r²SCAN run on amorphous InGaZnO4 (cooled at 3 K/ps), Ga atom (bonded to 4 O; 3.06 Å from the defect) at an O vacancy with one H 3.4 Å away (charge -1; as H on metal; the missing O was bonded to 2 Ga and 2 Zn; the metals nearest to the vacant site are Zn at 1.3 Å, Zn at 1.6 Å, Ga at 2.3 Å, In at 2.8 Å and Ga at 3.2 Å) (remark: not checked against measurements; a learned potential made the glass; it may ionize in a larger cell; metals trap two of the electrons, and in HSE06 such forms are almost never as stable as charge +1; without the cell's charged background, about 0.2 eV higher per unit of positive charge; with the core hole its sign may differ) finished: initial-state ΔBE(Ga 1s) vs. the Ga mean in the defect-free film = 0.25 eV, Ga 1s binding energy shift without final-state effects, relative to the same atom in the absence of the defect = -0.02 eV
LAK on r2SCAN geometries run on InGaZnO4 (R3m) with Br on 1.56% of the O sites (7.7×10²⁰ cm⁻³), crystal with Ga and Zn in separate layers, periodic array of neutral dopants, site beside 1 Ga and 3 Zn, at the undoped r2SCAN lattice, no spin-orbit coupling (remark: the same calculation in HSE06 missed its lab check) finished: theoretical doped-minus-undoped band gap difference using the host-like band edges = 0.089 eV
transition-state theory on HSE06-D3(BJ)//r2SCAN+rVV10 with a ωB97M-V cluster correction run on H-covered Ge(110) with one adatom bound to each topmost Ge, etch step (*Ge)(*GeH)2Ge(OH) + H2O(g) + NH3(g) → (*Ge)(*GeH)Ge(OH)2 + *GeH2 + NH3(g) (H2O breaking the Ge-Ge chain bond, with NH3 as the proton's relay), simulation box with 1.36 nm² in-plane area (remark: r2SCAN+rVV10 missed its lab check on barriers) finished: decadic logarithm of the barrier-crossing rate constant in s⁻¹ from the adsorbed state at 25 °C = -22.6, decadic logarithm of the barrier-crossing rate constant in s⁻¹ from the adsorbed state at 250 °C = -8.0, decadic logarithm of the barrier-crossing rate constant in s⁻¹ from the adsorbed state at 600 °C = -0.2
RPBE//r2SCAN+rVV10 run on O-covered Au(111) at a coverage of 13.7 O atoms/nm², starting from the clean surface, periodic surface cell, 0.87 nm² in area (remark: a rebuilt layer, which a real surface needn't reach; r2SCAN+rVV10 missed its lab check on level shifts) finished: work function = 5.95 eV, work function change relative to the unmodified surface = 0.95 eV
PW6B95-D3(BJ)//ωB97X-D3(BJ) run on protolysis reaction ReCl5(g) + CH3CH(CH3)OH(g) → Re(CH3CH(CH3)O)Cl4(g) + HCl(g) (remark: the same calculation in ωB97M-V missed its lab check on transition metals' reaction enthalpies; strong spin-orbit coupling is left out) finished: molar reaction enthalpy ΔrH at T = 298 K = -33.0 kJ/mol
HSE06 run on carbon interstitial close to the SiO2/Si3N4 interface, 1.3 Å into the amorphous SiO2 from interface 2, bonded to 1 N + 1 O + 1 Si at charge +2, bonded to 1 O + 2 Si at charge -2 (remark: one site in one model; the defect moves or rebonds away from this site; this method missed its lab check) finished: ε(0/-1) − E_VBM, a-Si3N4 = 2.68 eV, thermodynamic transition level (0/-1), energy below the conduction band minimum of amorphous Si3N4 = 1.76 eV, ε(0/-1) − E_VBM, a-SiO2 = 5.02 eV, thermodynamic transition level (0/-1), energy below the conduction band minimum of amorphous SiO2 = 2.45 eV
HSE06 run on theta-Al2O3, nitrogen substituting for oxygen complexed with an aluminum vacancy, charge 0, spin 1, on the Al site with 4 O at a mean 1.77 Å and the O site with 3 Al at a mean 1.83 Å, about Cs symmetry, nucleus: O with 3 Al at 1.76 to 1.89 Å, 2.35 Å from the atom with the most spin, mean of 2 alike finished: p-orbital spin population in the atom's PAW sphere = 0.045 electrons
rev-vdW-DF2 run on reaction (Cp)* → cyclo[CCHCHCHCH]* + H* on Mo/N-terminated β-Mo2N(001) (remark: not checked against measurements) finished: reaction energy at infinite separation of the adsorbed species = -0.19 eV
HISS run on interstitial H near the interface of amorphous Al2O3 on SnO(001), 0.4 Å into the amorphous Al2O3 from interface 1, bonded to 1 O at charge +1, bonded to 1 Sn at charge -1 (remark: one site in one model; one charge is only metastable; its depth differs with its charge; the same calculation in HSE06 missed its lab check) finished: ε(+1/-1) − E_VBM, SnO = 0.79 eV
r2SCAN+rVV10 run on hydroxylated bixbyite Y2O3(111), with 3.1 bridging OH per nm², reaction O-H* + TiCl4 → O-TiCl3* + HCl (first ligand exchange), 1.94 nm² cell (remark: other bonds change too) finished: zero-point correction to ΔE_rxn, from the separated reactants to the separated products = -0.08 eV
r²SCAN run on additional Ar atom in a-Ti35Si22N43, in one cell, at the most stable site, with nearby atoms Ti 2.62, N 2.65, Si 2.72, N 2.75, N 2.77, Ti 2.99, Ti 3.00, N 3.01, Ti 3.10, Ti 3.26 Å away (remark: a most stable site has a host atom moved to another place, and a lower one may have been missed; a learned potential made the glass) finished: net Bader charge of the argon atom = -0.09 e, rough estimate of the partial volume of argon = 13.5 Å^3, change in supercell magnetic moment upon Ar insertion = -2.04 μB, displacement of the most displaced host atom (Si) = 2.26 Å
r²SCAN run on a Si dangling bond (backed by two Si and one O) near the interface of HfSiO4 on Si(001), 0.6 Å into the Si from interface 2, the lower (001) face of Si against HfSiO4, total charge +1, reaction: Si-H → bare Si + H in a nearby bond (remark: one path at one site in one model; the same calculation in HSE06 missed its lab check) finished: saddle-point energy vs. neutral passivated site plus a hole at EV of Si = 2.39 eV